Simulation summary

indium telluride chloride in P2₁/m, monoclinic
functional: r2SCAN+rVV10
net moment: 0.00 μB per atom

ε-HfH2 in I4/mmm
functional: rev-vdW-DF2
net moment: 0.00 μB per atom

Mg3 Rb1 Te4 Tl1 in P2, monoclinic
functional: r2SCAN+rVV10
net moment: 0.00 μB per atom

antiperovskite Ca3BiN in Pm-3m
functional: PBEsol
net moment: 0.00 μB per atom

Cu1 I1 Te1 in P2₁/c, monoclinic
functional: r2SCAN+rVV10
net moment: 0.00 μB per atom

B1 N1 Ni1 Sr1 in P4/nmm, tetragonal
functional: r2SCAN
net moment: 0.00 μB per atom

Au2 Cs1 Zn1 in R-3m, rhombohedral
functional: r2SCAN
net moment: 0.00 μB per atom

K1 N6 Na1 in P4/mcc, tetragonal
functional: PBEsol
net moment: 0.00 μB per atom

B2 Be1 Ca1 O5 in I-4, tetragonal
functional: r2SCAN
net moment: 0.00 μB per atom

Cu2 Na1 Nb1 S4 in P-42m, tetragonal
functional: r2SCAN+rVV10
net moment: 0.00 μB per atom

RaAgAu in Pmmm
functional: r2SCAN
net moment: 0.00 μB per atom

Bi2Ti2Po2S3 in P-6m2
functional: LDA
net moment: 0.00 μB per atom

GeS2 in Cmc21
functional: r2SCAN
net moment: 0.00 μB per atom

Na2 S2 Zn1 in Ibam, orthorhombic
functional: r2SCAN
net moment: 0.00 μB per atom

B2 C6 Ca1 in Amm2, orthorhombic
functional: r2SCAN
net moment: 0.00 μB per atom

Cu1 Y2 in Pnma, orthorhombic
functional: r2SCAN
net moment: 0.00 μB per atom

Ag2LuScO4 in R-3m
functional: r2SCAN+rVV10
net moment: 0.00 μB per atom

C4 N4 Ru1 Sr3 in P-1, triclinic
functional: r2SCAN+rVV10
net moment: 0.00 μB per atom

Bi2 Ca2 Sr1 in P-3m1, trigonal
functional: PBEsol
net moment: 0.00 μB per atom

Sc1 Te2 Tl1 in R-3m, rhombohedral
functional: r2SCAN+rVV10
net moment: 0.00 μB per atom

Al1 Fe4 Ti2 V1 in P4/mmm, tetragonal
functional: r2SCAN
net moment: 0.00 μB per atom

MgPt2ZnSn2 in I-42d
functional: r2SCAN+rVV10
net moment: 0.00 μB per atom

Hg1 In2 Se2 in P-6m2, hexagonal
functional: r2SCAN+rVV10
net moment: 0.00 μB per atom

Na1 P1 Zn1 in P4/nmm, tetragonal
functional: HSE06
net moment: 0.00 μB per atom

sodium thioarsenate in Cmc2₁, orthorhombic
functional: r2SCAN
net moment: 0.00 μB per atom

Rb2TeO3 in P-3
functional: r2SCAN
net moment: 0.00 μB per atom

AlOBr in P21/c
functional: r2SCAN+rVV10
net moment: 0.00 μB per atom

Ba1 O8 Tl4 V2 in P4₂/mnm, tetragonal
functional: r2SCAN
net moment: 0.00 μB per atom

Ga2 Hg2 Sr1 in I4/mmm, tetragonal
functional: PBEsol
net moment: 0.00 μB per atom

magnesium zirconate in R3c, rhombohedral
functional: r2SCAN+rVV10
net moment: 0.00 μB per atom

Fe1 Mn1 O4 in Cmmm, orthorhombic
functional: r2SCAN
remark: the magnetic order is undecided
net moment: 0.17 μB per atom

H3 Sc1 Ti1 in P4/nmm, tetragonal
functional: r2SCAN
remark: the magnetic order is undecided
net moment: 0.00 μB per atom